Q: What does DFT-r2SCAN give for a Ga atom (bonded to 4 O; 3.95 Å from the defect) at interstitial H (charge -1; as a hydroxyl; nearest metals Ga at 2.4 Å, In at 2.6 Å, In at 2.7 Å, Ga at 2.7 Å and Ga at 2.9 Å) in low-density a-InGaZnO$_4$ model with ρ = 5.53 g·cm⁻³ (remark: not checked against measurements; a learned potential made the glass; metals trap two of the electrons, and in HSE06 such forms are almost never as stable as charge +1; without the cell's charged background, about 0.2 eV higher per unit of positive charge; with the core hole its sign may differ)?
A: The initial-state Ga 1s binding-energy shift (relative to its element's mean in the defect-free film) is -0.22 eV and the initial-state Ga 1s binding-energy shift (relative to the same atom without the defect) is -0.44 eV.